formula	space group	method	remark	bulk modulus B_0 [GPa]
LaRh₆Sn₄	P6̄m2	DFT-HSE06	-	163
Ca₂Pd₂SnGe₃	Cm	PET-MAD-S 1.6 (machine-learned potential)	-	70
Lu₅ScSe₄S₄	P1	MACE-MPA-0 (machine-learned potential)	-	48
Cr₅Al	P4/mmm	DFT-PBEsol	doubtful	186